First-principles data

Task: estimate the r2SCAN+rVV10//rev-vdW-DF2 result for ScBr3 on the Al/Sc-terminated (111) surface of Al3Sc at an initial CH3 coverage of 8.6 nm⁻² (1.16 nm² of surface per periodic cell) (remark: the same calculation in rev-vdW-DF2 missed its lab check on clean surfaces; the layer rearranges into a higher form than its reference, and a lower one may exist).
Answer: chemisorption or physisorption energy (negative if bound) -1.56 eV

Task: estimate the r2SCAN+rVV10 result for a single Pt adatom on monolayer 1T-HfSe2.
Answer: shortest adatom–Se bond length at the global-minimum site 2.44 Å, height h at the preferred adsorption site, above the top atom of the clean surface 0.38 Å, Bader charge q in the most favorable site -0.47 e and absolute Hirshfeld spin moment of the adatom at its most stable site 0.00 μ_B

Q: What does optB88-vdW on rev-vdW-DF2 geometries give for an ordered monolayer of the carboxylic acid C7H5F9O2 (R-COOH → RCOO* + ½ H2, R = 1H,1H,2H,2H-perfluorohexyl) on adsorbate-free Ir(111) surface (molecular coverage 3.14 nm⁻², 2 per periodic cell) (remark: not checked against measurements; noisy by about 0.05 eV)?
A: The work function of the bare surface is 5.77 eV.

Q: What does r2SCAN+rVV10 give for the band of the Si-O stretch of OH bonded to Hf and Si (one mode per cell) at the reacting site after the step (O)2HfCl2* + H2O → (O)2HfCl(OH)* + HCl (earlier: HfCl4 binds at O-H and loses Cl as HCl, then the grafted group loses Cl as HCl to another O-H) on amorphous SiO2 with 4.1 OH/nm² (cell covering 1.5 square nanometres) (remark: such values missed their lab check in r2SCAN+rVV10; one small patch, and a learned potential made the glass; the product may have lower forms)?
A: The harmonic frequency ω is 818 cm-1.

Task: estimate the G0W0@ωB97X-D3(BJ)//ωB97X-D3(BJ) result for gaseous CuH(acac) (name: (acetylacetonato)hydridocopper) (remark: not checked against measurements).
Answer: electron binding energy of occupied level 31, numbered downward from the highest with degenerate levels taken together 19.6 eV, electron binding energy of occupied level 32, numbered downward from the highest with degenerate levels taken together 22.8 eV, electron binding energy of occupied level 33, numbered downward from the highest with degenerate levels taken together 24.2 eV, electron binding energy of occupied level 34, numbered downward from the highest with degenerate levels taken together 24.9 eV and electron binding energy of occupied level 35, numbered downward from the highest with degenerate levels taken together 31.8 eV

Q: What does HSE06 on r2SCAN geometries give for an O atom (bonded to 2 In and 1 Ga; 3.83 Å from the defect) at an O vacancy holding one H (charge -1; as H on metal; the missing O was bonded to 3 In; nearest metals In at 1.7 Å, In at 1.7 Å, In at 2.2 Å, Zn at 3.1 Å and Zn at 3.3 Å) in low-density non-crystalline InGaZnO4 (mass density 4.75 g/cm³) (remark: such values missed their lab check; a learned potential made the glass; it may ionize in a larger cell; metals trap two of the electrons, and in HSE06 such forms are almost never as stable as charge +1)?
A: The ¹⁷O QCC (C_Q) is -4.08 MHz.

Task: estimate the HSE06 result for the Mg–Si complex (Mg(B)–Si(B)) in hexagonal boron nitride (at the measured lattice, charge +1, spin 1/2, about C1 symmetry, nucleus: N with 1 B at 1.39 Å, 1 Si at 1.63 Å and 1 Mg at 1.97 Å, 2.6 Å from the atom with the most spin).
Answer: ¹⁴N isotropic hyperfine coupling constant 25.3 MHz, dipolar hyperfine coupling T of ¹⁴N (A∥ = A_iso + 2T) 5.82 MHz, ¹⁴N NQCC -1.27 MHz, quadrupolar asymmetry parameter η_Q 0.73, Voronoi spin population of the atom 0.110 electrons and atomic s spin population ρ_s (PAW sphere) 0.010 electrons

Q: What does HSE06 ΔSCF on r2SCAN+rVV10 geometries give for a surface Al atom (bonded to 5 O, and to Br of the adsorbate; 0.1 Å below the adsorbate-free surface's top heavy atom) beside reacted HBr (split into Br (on Al) and H (on O)) on bare α-Al2O3 (1-102) substrate (adsorbed at an areal density of 0.82/nm²) (remark: its lab check passed, but had no case like this; its calibration, in a metal, may not carry over; other products may be lower)?
A: The Al 2p3/2 BE (vs. E_vac of the adsorbate-free surface, one-point calibration to experiment) is 79.13 eV.

Task: estimate the r2SCAN result for Si_i point defect near the SiO2-on-Si3N4 interface (6.6 Å into the amorphous Si3N4 from interface 2, bonded to 4 N at charge +4, bonded to 1 H + 2 N + 1 Si at charge -2, Fermi level at the VBM of amorphous Si3N4, against Si) (remark: one site in one model; includes a wider rearrangement of the stack; its rebonding leaves an atom further out short of a bond; the defect moves or rebonds away from this site; not converged with the cell's size; not checked against measurements).
Answer: formation energy of the +4 charge state -2.91 eV

Q: What does r2SCAN give for a Zn atom (bonded to 4 O; 3.29 Å from the defect) at an O vacancy (charge 0; the missing O was bonded to 4 Zn; nearest metals Zn at 1.5 Å, Zn at 1.6 Å, Zn at 1.9 Å, Zn at 2.2 Å and Zn at 3.1 Å) in amorphous Ga-Zn mixed oxide with a molar Ga-to-Zn ratio of 1:2 (remark: such values missed their lab check; a learned potential made the glass; the sign means little, as η is near 1)?
A: The ⁶⁷Zn quadrupolar coupling constant C_Q is 25.2 MHz and the η_Q is 0.93.

Task: estimate the PBEsol on HSE06 geometries result for a substitutional Os impurity at the Ga site (Os(Ga)) in hexagonal gallium(III) nitride (charge 0, spin 1/2, about Cs symmetry, nucleus: Ga with 4 N at 1.95 to 1.96 Å, 3.19 Å from the atom with the most spin, mean of 2 alike) (remark: the isotropic part lacks core polarization).
Answer: A_iso(⁶⁹Ga) 6.40 MHz and axial hyperfine coupling constant b of ⁶⁹Ga (with A∥ = a + 2b) -0.72 MHz

Q: What does HSE06 give for a substitutional Bi impurity at the In site (Bi(In)) in c-indium(III) oxide (indium site of C2 point symmetry, defect with charge +2 e)?
A: The on-site IFC of Bi (softest axis) is 27.9 eV/Å², the middle eigenvalue of the on-site force-constant matrix of Bi is 30.9 eV/Å² and the on-site force constant of Bi along the stiffest direction is 34.4 eV/Å².

Task: estimate the LAK on r2SCAN geometries result for an H atom (neighbours Ga at 1.63 Å (which has 3 O), In at 2.36 Å (5 O); nearest O at 2.60 and 2.65 Å) at an O vacancy holding one H (charge 0; as H on metal; the missing O was bonded to 1 In and 2 Ga; nearest metals Ga at 1.8 Å, Ga at 2.2 Å, In at 2.2 Å, Ga at 2.9 Å and Ga at 3.3 Å) in amorphous In-Ga mixed oxide with a molar In-to-Ga ratio of 1:5 (remark: a learned potential made the glass; it may ionize in a larger cell; this form is never the stable one in HSE06).
Answer: s contribution to the local spin moment in the PAW sphere 0.001 electrons

Q: What does r2SCAN+rVV10//rev-vdW-DF2 give for the reaction AlCl* + H* → Al* + HCl* on Al-terminated D023-ZrAl3(110) (remark: the same calculation in rev-vdW-DF2 missed its lab check; only an estimate, as no saddle converged)?
A: The activation energy relative to the separately adsorbed reactants is 2.12 eV.

Task: estimate the r2SCAN+rVV10 result for trisilylamine adsorbed on fluorinated anatase TiO2(101), with 5.2 terminal F and 5.2 bridging F per nm² (adsorbed as the whole molecule, 0.86 per square nanometre) (remark: not checked against measurements; the gap nearly closes, so it's sensitive to the cell and method; at best metastable, as a reacted form is lower in r2SCAN+rVV10).
Answer: E_slab+ads − E_slab − E_ads,free -0.41 eV

Q: What does r2SCAN+rVV10 give for Co_3/ZnO(10-10) (wurtzite, bare surface) (remark: this method missed its lab check; reactions weren't searched for, so a lower one may exist)?
A: The ΔE (surface-bond-breaking vs lowest-energy intact configuration) is -0.52 eV.

Q: What does LAK on r2SCAN geometries give for a Zn atom (bonded to 5 O; to 4 O without the defect; 2.64 Å from the defect) at interstitial H (charge +1; as a hydroxyl; nearest metals Zn at 2.4 Å, Ga at 2.4 Å, Ga at 2.5 Å, Zn at 2.6 Å and Ga at 2.7 Å) in amorphous Ga-Zn mixed oxide with a molar Ga-to-Zn ratio of 2:1 (remark: such values missed their lab check; a learned potential made the glass)?
A: The ⁶⁷Zn quadrupolar coupling constant C_Q is -28.4 MHz.

Q: What does r2SCAN give for an O atom (bonded to 1 Ga and 3 Zn; 2.62 Å from the defect) at an O vacancy (charge +2; the missing O was bonded to 1 In and 3 Zn; nearest metals Zn at 1.9 Å, Zn at 2.4 Å, Zn at 2.4 Å, In at 2.6 Å and Zn at 3.1 Å) in a-InGaZnO (In:Ga:Zn = 2:1:2) (remark: such values missed their lab check; a learned potential made the glass)?
A: The ¹⁷O QCC (C_Q) is 3.13 MHz and the η_Q is 0.78.

Q: What does PBE0-D3(BJ)//ωB97X-D3(BJ) give for the pre-reactive complex in the gas-phase insertion reaction of InF3 with SiF2 to give In(SiF3)F2 (S = 0) (remark: not checked against measurements)?
A: The enthalpy minus the summed enthalpies of the isolated reactants, all at 298 K is -110.6 kJ/mol.

Task: estimate the HSE06 result for the Ca–Ta complex (Ca(Hf)–Ta(Hf)) in monoclinic hafnia (charge -2, spin 1/2, about C1 symmetry, nucleus: Ca with 7 O at 2.21 to 2.42 Å, part of the defect, 3.28 Å from the atom with the most spin) (remark: the isotropic part lacks core polarization).
Answer: ⁴³Ca principal hyperfine constant A_1 (smallest in magnitude) -0.22 MHz, intermediate-magnitude principal value of the ⁴³Ca hyperfine tensor -0.25 MHz and principal ⁴³Ca hyperfine coupling largest in magnitude -0.64 MHz

Task: estimate the optB88-vdW//rev-vdW-DF2 result for the reaction MoH2Cp2* → MoH2(Cp)* + (Cp)* on Mo(110) precovered with 11.4 NH per nm² (1.75 nm² of surface per periodic cell) (remark: the same calculation in rev-vdW-DF2 missed its lab check on clean surfaces' barriers; it may split as it lands).
Answer: forward activation barrier from the adsorbed reactant 1.92 eV

Q: What does PBEsol give for the band of the umbrella of CH3 bonded to Si (3 modes per cell) at the reacting site after the step Ge-H* + SiMe3(NMe2) → Ge-SiMe3* + HNMe2 on Ge(111) with 100% of its topmost atoms present as Ge–H (one H each) (cell covering 1.2 square nanometres) (remark: the product may have lower forms)?
A: The harmonic freq. (intensity-weighted avg.) is 1209 cm-1.

Q: What does HSE06 on r2SCAN geometries give for an O atom (bonded to 1 Ga and 2 Zn at 1.81 to 1.95 Å) in amorphous Ga-Zn mixed oxide with a molar Ga-to-Zn ratio of 1:1 (pristine structure from quench run 4) (remark: such values missed their lab check; a learned potential made the glass)?
A: The ¹⁷O QCC (C_Q) is 5.06 MHz.

Q: What does DD-PBE0 give for F_O in amorphous In-Ga oxide (In:Ga = 3:1) (3-fold O site, pre-defect bonds to In of 2.06/2.07/2.10 Å) (remark: a learned potential made the glass; not checked against measurements; one site in one model)?
A: The Fermi level, counted upwards from the conduction band minimum, at which the ion takes two electrons and parts into a neutral O vacancy and a distant ion (charge +1) is 0.75 eV.